{"compound": "LiAsCO", "space_group": "Cmcm", "method": "rVV10", "softest optical mode frequency at q = 0 (negative if unstable) [1/cm]": 72.17}
{"compound": "Cd2Pb2S3Te", "space_group": "Cm, #8", "system": "+0.8% uniaxial strain along [010]", "method": "hybrid DFT (HSE06)", "softest optical mode frequency at q = 0 (negative if unstable) [1/cm]": -44.45}
{"compound": "CrMo3TaZr", "space_group": "R3m, #160", "method": "DFT-PBEsol", "softest optical mode frequency at q = 0 (negative if unstable) [1/cm]": 128.3}
{"compound": "CNH6F", "space_group": "R3m", "system": "+0.5% biaxial strain in the (0001) plane", "method": "rVV10", "softest optical mode frequency at q = 0 (negative if unstable) [1/cm]": 129.0}
{"compound": "CuGaIrPd", "space_group": "F-43m, #216", "system": "+1% biaxial strain in the (001) plane", "method": "PET-MAD-S 1.6 (machine-learned potential)", "softest optical mode frequency at q = 0 (negative if unstable) [1/cm]": 140.9}
{"compound": "Hg2S2Te3Zn3", "space_group": "R3m, #160", "method": "DFT-PBEsol", "softest optical mode frequency at q = 0 (negative if unstable) [1/cm]": 19.00}
{"compound": "BrLa3O4", "space_group": "P4/mmm, #123", "method": "r2SCAN+D3(BJ)-ATM", "softest optical mode frequency at q = 0 (negative if unstable) [1/cm]": 37.24, "ε_∞ (isotropic average)": 4.113, "long-wavelength refractive index n_∞ averaged over polarisation directions": 2.028, "n_e − n_o": -0.155}
{"compound": "HgMgP4Sn2", "space_group": "I-4, #82", "method": "PET-OMAD-S (machine-learned potential)", "softest optical mode frequency at q = 0 (negative if unstable) [1/cm]": 53.99, "lattice thermal conductivity at room temperature, averaged over x, y and z [W/m·K]": 5.058, "in-plane (⊥ c) lattice thermal conductivity at room temperature [W/m·K]": 5.330, "lattice thermal conductivity κ_L along c at room temperature [W/m·K]": 4.515, "mean phonon thermal conductivity κ_ph at room temperature, excluding phonon-isotope scattering [W/m·K]": 5.197}
{"compound": "AlAs3Ga3P", "space_group": "P3m1, #156", "system": "+2% biaxial strain in the (0001) plane", "method": "PET-OMat-S+D3(BJ) (machine-learned potential)", "softest optical mode frequency at q = 0 (negative if unstable) [1/cm]": 48.41}
{"compound": "BaIn3Mg", "space_group": "I-4m2, #119", "system": "+1% biaxial strain in the (001) plane, other dimensions held", "method": "hybrid DFT (HSE06)", "softest optical mode frequency at q = 0 (negative if unstable) [1/cm]": 46.06}
{"compound": "Fe7Pd2", "space_group": "P-31m, #162", "method": "DFT-PBEsol", "remark": "doubtful: the cells may be in different spin or electronic states, so their differences needn't come from the stated change", "softest optical mode frequency at q = 0 (negative if unstable) [1/cm]": -26.53}
{"compound": "CaO4Br2", "space_group": "Ccce", "system": "on the lattice of SrO4Br2", "method": "MACE-MPA-0+D3(BJ) (machine-learned potential)", "softest optical mode frequency at q = 0 (negative if unstable) [1/cm]": 71.99}
{"compound": "Bi2CeLi3", "space_group": "P-3m1, #164", "system": "-1.5% biaxial strain in the (10-10) plane", "method": "DFT-PBEsol", "softest optical mode frequency at q = 0 (negative if unstable) [1/cm]": 66.45}
{"compound": "Au2S4SnZn", "space_group": "I-42m, #121", "method": "DFT-PBEsol", "softest optical mode frequency at q = 0 (negative if unstable) [1/cm]": -35.19}
{"compound": "Au2CsO4Rb", "space_group": "Amm2, #38", "system": "at 3 GPa", "method": "DFT (r2SCAN)", "softest optical mode frequency at q = 0 (negative if unstable) [1/cm]": 41.56}
{"compound": "AlAsIn2P2", "space_group": "P-3m1, #164", "method": "PET-MAD-S 1.6 (machine-learned potential)", "softest optical mode frequency at q = 0 (negative if unstable) [1/cm]": 80.60}